Calculated properties

Formula	Symmetry	System	Theory	Remark	Result
amorphous Al$_{2}$O$_{3}$ (7.2 OH per nm²) that has undergone O-H* + MoOCl$_{4}$ → O-MoOCl$_{3}$* + HCl	-	H2 adsorbed, A = 1.11 nm² per cell	rev-vdW-DF2//r²SCAN+rVV10	not checked against measurements; one patch of a glass that a learned potential made; the slab has a lower form	non-dissociative adsorption energy (negative if bound) -0.11 eV
Hf$_{0.5}$Zr$_{0.5}$O$_{2}$ (polar orthorhombic Pca2₁) doped with Sc on 6.25% of the cation sublattice and charge-balanced by vacancies on 1.56% of O sites	-	(111) epitaxial film, +2% biaxial strain, alloy modeled by one Hf$_{15}$Zr$_{15}$Sc$_{2}$O$_{63}$ SQS	r²SCAN+rVV10	-	effective coordination number around Sc 6.0; mean bond length of scandium atoms 2.142 Å; effective coordination number around Hf 6.6; mean bond length of hafnium atoms 2.139 Å; effective coordination number around Zr 6.5; mean bond length of zirconium atoms 2.149 Å
tungsten	Im$\bar{3}$m, no. 229	neutral W vacancy (VW)	PBEsol on r²SCAN geometries	not checked against measurements	defect formation energy 3.41 eV
gas-phase reaction Ti(NH2)2(NMe2)2 → Ti(NH2)2(NMe2) + NMe2	-	-	ωB97M(2)//PBE0-D3(BJ)	not checked against measurements	bond dissociation enthalpy, ΔH_298 327.6 kJ mol⁻¹
InGaZnO$_{4}$ in a low-density amorphous state at 4.75 g/cm³	-	Ga atom (neighbours O at 1.84, 1.86, 1.91 and 1.94 Å; nearest metal Ga at 2.81 Å; 4.01 Å from the defect) at an O vacancy holding two H (charge +1; as H2; the missing O was bonded to 1 Ga and 2 Zn; nearest metals Ga at 1.8 Å, Zn at 2.6 Å, Zn at 2.8 Å, In at 3.1 Å and Ga at 3.7 Å)	HSE06 on r²SCAN geometries	not checked against measurements; a learned potential made the glass; the structure isn't a minimum in HSE06; this method's Ga and In couplings were 30 to 70% too small in two measured radicals; the isotropic part lacks core polarization; this form is never the stable one in HSE06	isotropic component of the ⁶⁹Ga hyperfine coupling tensor 33.4 MHz; ⁶⁹Ga hyperfine tensor eigenvalue closest to zero 32.1 MHz; principal ⁶⁹Ga hyperfine coupling constant of intermediate magnitude 33.2 MHz; largest-magnitude principal component of the gallium-69 hyperfine interaction 35.1 MHz
MoO(HCl)N* dissociation to MoON* + HCl* on β-Mo$_{2}$N(001) (Mo/N termination)	-	-	RPBE//rev-vdW-DF2	this method puts whole depositions too far uphill	ΔE$_{rxn}$ (species adsorbed separately) 0.20 eV
gold	Fm$\bar{3}$m, no. 225	freestanding 0.71-nm-thick (111)-oriented thin film, number of atomic layers N = 3	PBEsol on rescaled r²SCAN geometries	this method missed its lab check on elements' work functions	Φ 5.34 eV
Ru(0001) (clean surface)	-	reaction [C4H10O3P]H* + MoO2Cl2 → [C4H10O3P]MoOCl2(OH)* at a full inhibitor layer of butylphosphonic acid (bound by BuPO3H2 → PC4H10O3* + ½ H2; 5.7 per nm²), A = 1.57 nm² per cell	optB88-vdW//r²SCAN+rVV10	not checked against measurements; an inhibitor lifts off the surface, over an unknown barrier; an unconfirmed saddle; its electronic state is in doubt; the adsorbed precursor is ionized, so this holds only at about one per cell; the reference layer relaxed to a lower form	activation energy from the adsorbed state 1.24 eV
antiparallel bilayer PtSe$_{2}$ with AbC AcB stacking	-	stacking written from the bottom layer up, anion sites capitalized	HSE06-D3(BJ) on r²SCAN+rVV10 geometries	not checked against measurements	ΔV (top vacuum − bottom vacuum) 85.2 mV
anatase TiO2 with 1 Zn for Ti and 1 interstitial Zn in 8 formula units	-	lowest arrangement found, stress-free, space group P1, the ideal anatase cell's axes a ≤ b	DFT-PBEsol	not checked against measurements	length of lattice vector a 3.806 Å; b lattice parameter 3.899 Å; c 9.467 Å; V/f.u. 35.12 Å3; maximum deviation from 90° of the angles between lattice vectors 0.2 degrees
wurtzite ZnO with uncompensated vacancies on 2.08% of the O sites	-	stress-free, Zn48O47 cell, single domain	DFT-r2SCAN	not checked against measurements; may be wrong, to judge by measurements	piezoelectric coefficient d$_{33}$ 11.0 pm/V; piezoelectric coefficient d$_{31}$ -5.5 pm/V; piezoelectric coefficient d$_{15}$ -12.0 pm/V; substrate-clamped piezoelectric response d33,f along c 5.59 pm/V
sphalerite-structure Al$_{0.83}$Sc$_{0.17}$N:La (8.33 at.% of cations)	-	zero pressure, one Al$_{36}$Sc$_{8}$La$_{4}$N$_{48}$ SQS	r²SCAN+rVV10	-	mean Bader charge on Al atoms 2.48 e; mean Bader charge on Sc atoms 1.86 e; mean Bader charge on La atoms 1.78 e; mean Bader charge on N atoms -2.32 e
the reaction CH3NH* → CH2NH* + H* on Ni-terminated δ-Ni2Si(100) (axes b < a < c)	-	-	optB88-vdW//rev-vdW-DF2	not checked against measurements	ΔE$_{rxn}$ (species adsorbed separately) 0.62 eV
isolated neutral Fe–Rb diatomic system	-	lowest electronic state identified	scalar-relativistic r²SCAN	-	energy of the next electron configuration found above the lowest at 2.2 Å separation 0.18 eV; energy of the next electron configuration found above the lowest at 2.4 Å separation 0.12 eV; energy of the next electron configuration found above the lowest at 2.6 Å separation 0.07 eV
SiH$_{3}$N(CH$_{3}$)$_{2}$* → N(CH$_{3}$)$_{2}$* + SiH$_{3}$* on Mo(110)	-	-	rev-vdW-DF2	this method missed its lab check; it probably has a faster way to split	activation energy (E$_{a}$) relative to the adsorbed reactant state 0.49 eV; transition-state energy referenced to the vapor-phase reactant -2.51 eV
magnesia	-	As substitutional on O (AsO)	DFT-HSE06	a further charge may be stable; not checked against measurements	upper limit of the stable charge-state range 5 e; lower end of the stable charge-state range -1 e
Cu(111) (clean surface)	-	reaction AlMe2(OiPr) → C5H12AlO* + H* (by C-H scission; AlMe2(OiPr) = isopropoxodimethylaluminium) at a full inhibitor layer of acetic acid (bound by AcOH → C2H3O2* + ½ H2; 6.7 per nm²), less one molecule per cell,, in-plane cell area 1.48 nm², pressure of the gas 10 Pa	transition-state theory on rev-vdW-DF2//r²SCAN+rVV10	not checked against measurements; assumes that the H is carried off; the inhibitors move aside, over an unknown barrier; with estimated vibrations	log₁₀ of the net reaction rate per surface site (s⁻¹) at 150 °C, side reactions ignored -7.4; log₁₀ of the net reaction rate per surface site (s⁻¹) at 250 °C, side reactions ignored -6.3; log₁₀ of the net reaction rate per surface site (s⁻¹) at 350 °C, side reactions ignored -5.5
gaseous Ru(OH)2	-	name: dihydroxoruthenium	PBE0-D3(BJ)//ωB97X-D3(BJ)	not checked against measurements	IE_v 9.05 eV; EA_vert 1.24 eV; adiabatic electron affinity (AEA) 1.39 eV; vertical detachment energy of the anion 1.51 eV
methyl-terminated amorphous SiO$_{2}$ with residual OH (2.8 Si-CH$_{3}$ and 1.4 OH per nm²), a model of SiOCH	-	full inhibitor layer of butyltrihydroxysilane (bound by Si(nBu)(OH)3 → SiC4H11O3* + H*, opening a bond of the surface), lateral cell area 1.45 nm², 2.8 molecules per square nanometre	HSE06-D3(BJ)//r²SCAN+rVV10	r2SCAN+rVV10 missed its lab check on layers' densities and losses; one patch of a glass that a learned potential made; the slab may have a lower form	mean per-molecule reaction energy (ΔE) -1.70 eV; reaction energy of putting back the most weakly held molecule -1.63 eV
gaseous Ta(NtBu)(NEtMe)2⁺	-	singlet, rearranged, cation of: (tert-butylimido)bis(ethylmethylamido)tantalum	ωB97X-D3(BJ)	-	Hirshfeld charge of the tantalum atom 0.75 e
isolated neutral V–Hg diatomic system	-	lowest electronic state found, relative to the separated-atom limit	scalar-relativistic ωB97M-V	not checked against measurements	interaction potential at an internuclear distance of 0.3 Å 10235.9 eV; interaction potential at an internuclear distance of 0.35 Å 6834.4 eV; interaction potential at an internuclear distance of 0.4 Å 4667.9 eV; interaction potential at an internuclear distance of 0.45 Å 3287.1 eV; interaction potential at an internuclear distance of 0.5 Å 2384.1 eV; interaction potential at an internuclear distance of 0.6 Å 1322.2 eV
Rh(acac)3 adsorbed on Si-terminated MnP-type RhSi(011) (axes b < a < c) precovered with 2.5 N(CH3)2 per nm²	-	1.58 nm² cell, acac: acetylacetonate	optB88-vdW//rev-vdW-DF2	the same calculation in rev-vdW-DF2 missed its lab check on clean surfaces; it binds differently on the clean surface	adsorption energy penalty vs. the clean surface (positive = weaker binding) 0.34 eV
the gas-phase dissociative electron attachment e⁻ + Ta(NtBu)(NMe2)3 → Ta(NtBu)(NMe2)2 + NMe2⁻	-	-	PBE0-D3(BJ)//ωB97X-D3(BJ)	not checked against measurements	0 K thermochemical threshold energy 3.47 eV
freestanding HfO$_{2}$ membrane with (001) faces and 6 cation layers, derived from the polar oIII polymorph (Pca2_1)	-	c as the polar axis, H⁺ adsorbed on the negative surface and O exchanged for N on the positive surface, 1 of each per cell of area 26 Å²	r²SCAN+rVV10	not checked against measurements	mean bond length of N bound to 4 cations (inside the film) 2.13 Å; mean Bader charge of N bound to 4 cations (inside the film) -1.64 e